Calculated properties

## LaPd₂Bi₂ (P4/nmm)
r²SCAN+rVV10 results
electrons per atom (filled shells, Bi 6s): 1.7
band centre from the Fermi level (filled shells, Bi 6s): -11.42 eV
electrons per atom (filled shells, Bi 6p): 3.4
band centre from the Fermi level (filled shells, Bi 6p): -3.35 eV

## FePdSb₆ (C2/m)
r2SCAN meta-GGA results
electrons per atom (filled shells, Fe 3d): 7.2
band centre from the Fermi level (filled shells, Fe 3d): -1.43 eV
electrons per atom (filled shells, Pd 4d): 9.2
band centre from the Fermi level (filled shells, Pd 4d): -4.16 eV
electrons per atom (filled shells, Sb 5s): 1.7
band centre from the Fermi level (filled shells, Sb 5s): -9.43 eV

## Pd₄Au₄Bi (I4/mmm)
r2SCAN meta-GGA results
electrons per atom (filled shells, Pd 4d): 9.4
band centre from the Fermi level (filled shells, Pd 4d): -2.39 eV
electrons per atom (filled shells, Au 5d): 9.7
band centre from the Fermi level (filled shells, Au 5d): -4.30 eV
electrons per atom (filled shells, Bi 6s): 1.8
band centre from the Fermi level (filled shells, Bi 6s): -11.16 eV

## Ag(C₈H₆ON₄S)(PF₆) (Cm)
r²SCAN+rVV10 results
electrons per atom (filled shells, Ag 4d): 9.9
band centre from the valence band top (filled shells, Ag 4d): -2.11 eV
electrons per atom (filled shells, C 2p): 2.4
band centre from the valence band top (filled shells, C 2p): -6.13 eV
electrons per atom (filled shells, P 3p): 0.8
band centre from the valence band top (filled shells, P 3p): -8.88 eV

## NbFe₄In (F4̄3m)
r2SCAN meta-GGA results
electrons per atom (filled shells, Nb 4d): 4.4
band centre from the Fermi level (filled shells, Nb 4d): -2.59 eV
electrons per atom (filled shells, Fe 3d): 6.8
band centre from the Fermi level (filled shells, Fe 3d): -2.54 eV
electrons per atom (filled shells, In 5s): 1.2
band centre from the Fermi level (filled shells, In 5s): -7.00 eV

## Pt₃Zn₂ (P4/mmm)
r2SCAN meta-GGA results
electrons per atom (filled shells, Pt 5d): 9.2
band centre from the Fermi level (filled shells, Pt 5d): -3.27 eV
electrons per atom (filled shells, Zn 3d): 10
band centre from the Fermi level (filled shells, Zn 3d): -7.38 eV

## ZrBeSi (P6₃/mmc)
r2SCAN meta-GGA results
electrons per atom (filled shells, Zr 4d): 3.1
band centre from the Fermi level (filled shells, Zr 4d): -2.57 eV
electrons per atom (filled shells, Si 3p): 2.8
band centre from the Fermi level (filled shells, Si 3p): -3.70 eV

## HgAt₃ (C2)
r²SCAN+rVV10 results
electrons per atom (filled shells, Hg 5d): 10
band centre from the valence band top (filled shells, Hg 5d): -6.54 eV
electrons per atom (filled shells, At 6p): 5.2
band centre from the valence band top (filled shells, At 6p): -1.77 eV

## ordered SrAg₂In₁.₅Ga₀.₅ (P4̄m2)
r2SCAN meta-GGA results
electrons per atom (filled shells, Ga 4s): 1.4
band centre from the Fermi level (filled shells, Ga 4s): -5.88 eV
electrons per atom (filled shells, Ga 4p): 2.5
band centre from the Fermi level (filled shells, Ga 4p): -2.40 eV

## ScMgZnSn (Pmmm)
r2SCAN meta-GGA results
electrons per atom (filled shells, Sn 5p): 3.7
band centre from the Fermi level (filled shells, Sn 5p): -3.02 eV

## In5IBr4 (C2/m)
r²SCAN+rVV10 results
electrons per atom (filled shells, In 5s): 1.8
band centre from the valence band top (filled shells, In 5s): -3.47 eV
electrons per atom (filled shells, In 5p): 1.0
electrons per atom (filled shells, I 5p): 5.2
band centre from the valence band top (filled shells, I 5p): -2.65 eV
electrons per atom (filled shells, Br 4p): 5.3

## melilite-type Y₂Be₂GeO₇
r2SCAN meta-GGA results
electrons per atom (filled shells, Y 4d): 1.1
band centre from the valence band top (filled shells, Y 4d): -2.18 eV
electrons per atom (filled shells, Ge 4s): 0.5
band centre from the valence band top (filled shells, Ge 4s): -7.11 eV
electrons per atom (filled shells, Ge 4p): 1.0
band centre from the valence band top (filled shells, Ge 4p): -4.27 eV

## Ca₂RhHfO₆ (P2₁/c)
r2SCAN meta-GGA results
electrons per atom (filled shells, Rh 4d): 6.9
band centre from the Fermi level (filled shells, Rh 4d): -3.44 eV
electrons per atom (filled shells, Hf 5d): 1.8
band centre from the Fermi level (filled shells, Hf 5d): -4.21 eV
electrons per atom (filled shells, O 2p): 5.1
band centre from the Fermi level (filled shells, O 2p): -3.35 eV

## CaIrSb₂ (P4/nmm)
r2SCAN meta-GGA results
electrons per atom (filled shells, Ir 5d): 8.2
band centre from the Fermi level (filled shells, Ir 5d): -3.23 eV
electrons per atom (filled shells, Sb 5s): 1.7
band centre from the Fermi level (filled shells, Sb 5s): -9.69 eV
electrons per atom (filled shells, Sb 5p): 3.7
band centre from the Fermi level (filled shells, Sb 5p): -3.40 eV

## KAgSbSe₃ (P2₁/m)
r²SCAN+rVV10 results
electrons per atom (filled shells, K 3p): 6.0
band centre from the Fermi level (filled shells, K 3p): -13.84 eV
electrons per atom (filled shells, Ag 4d): 9.8
band centre from the Fermi level (filled shells, Ag 4d): -3.95 eV
electrons per atom (filled shells, Sb 5s): 1.8
band centre from the Fermi level (filled shells, Sb 5s): -8.64 eV

## KIn₂CrCl₆ (P2₁/c)
r²SCAN+U+rVV10 results
electrons per atom (filled shells, K 3p): 6.0
band centre from the valence band top (filled shells, K 3p): -12.95 eV
electrons per atom (filled shells, In 5s): 1.9
band centre from the valence band top (filled shells, In 5s): -1.99 eV
electrons per atom (filled shells, In 5p): 0.8
electrons per atom (filled shells, Cr 3d): 4.4